formula & symmetry & system & theory & remark & A$_{iso}$(²⁹Si) [MHz] & anisotropic HF interaction constant b for ²⁹Si (defined by A∥ = a + 2b) [MHz] \\
\hline
β-Si$_3$N$_4$ & - & substitutional C impurity at the Si site, charge -1, spin 1/2, about C1 symmetry, nucleus: Si with 4 N at 1.72 to 1.77 Å, 3.0 Å from the atom with the most spin & HSE & this charge is never the stable one; the isotropic part lacks core polarization & -75.5 & -4.13 \\
diamond cubic Si & - & Nb interstitial, charge +1, spin 1, about C3v symmetry, nucleus: Si with 4 Si at 2.33 to 2.46 Å and 1 Nb at 2.44 Å, 2.44 Å from the atom with the most spin & PBEsol on HSE06 geometries & sensitive to the k-mesh; rough, as it's sensitive to the k-mesh; the isotropic part lacks core polarization & 4.34 & 0.45 \\
4H-SiC & No. 186 & vacancy–F complex ($\mathrm{V_{C}}$–$\mathrm{F_{C}}$), 4H polytype, charge +2, spin 1/2, on the quasi-cubic site of C and the quasi-cubic site of C, about C1 symmetry, nucleus: Si with 2 C at 2.01 to 2.04 Å and 3 Si at 2.35 to 2.65 Å, 2.65 Å from the atom with the most spin & DD-PBE0 on HSE06 geometries & the isotropic part lacks core polarization & 75.1 & -8.94 \\
alpha-quartz SiO2 & P3221 & C on Si's site next to interstitial H, charge 0, spin 1/2, about C1 symmetry, nucleus: Si with 4 O at 1.60 to 1.61 Å, 2.93 Å from the atom with the most spin & r2SCAN on HSE06 geometries & this charge is never the stable one; the isotropic part lacks core polarization & -16.4 & -2.40 \\